Simulation summary

[r²SCAN] Sr3Lu2Fe2Nb2As2N6S [Immm]: calculated density = 6.12 g/cm³, energy relative to competing phases = 64 meV/atom, cohesive energy E_c = 5.42 eV/atom, electronic density of states at the Fermi level N(E_F) = 0.09 per eV per atom
[r²SCAN] Ti₂Ga₃ [#83], without spin polarization: calculated density = 6.54 g/cm³, cohesive energy E_c = 4.08 eV/atom, electronic density of states at the Fermi level N(E_F) = 0.515 per eV per atom
[HSE06] Cs₂Se (cesium selenide) [#62]: computed smallest direct gap = 2.76 eV
[r²SCAN+rVV10] PtI₂Br₂ [#65]: volume = 29.9 Å^3/atom
[r²SCAN+rVV10] NaSnSiN3 [Cc], no spin: calculated density = 4.59 g/cm³, cohesive energy E_c = 4.63 eV/atom
[r²SCAN] Mn2CuAl [C2/m]: volume = 13.6 Å^3/atom
[r²SCAN] La3RhSe2 [P-3m1], (01-12) surface: work function φ = 2.71 eV
[r²SCAN+rVV10] BAsO3Se [P21]: magnetic moment per atom = 0.00 μB per atom